compound, symmetry, theory, magnetization M [μB/atom]
orthorhombic Li₅O₂F, "Imm2, No. 44", r²SCAN, 0.00